Computed values

Task: estimate the r2SCAN+rVV10 result for Y2PtP2S (space group P1).
Answer: density 5.90 g/cm³, energy above competing phases 221 meV/atom, cohesive energy 5.68 eV/atom and states at Fermi level 0.31 per eV per atom

In the lab, ZnFe2O4 (Fd-3m) shows a density of 5.33 g/cm³ (spinel, specific gravity).
Task: estimate the r2SCAN+U result for normal spinel ZnFe2O4.
Answer: density 5.31 g/cm³ and energy above competing phases 0 meV/atom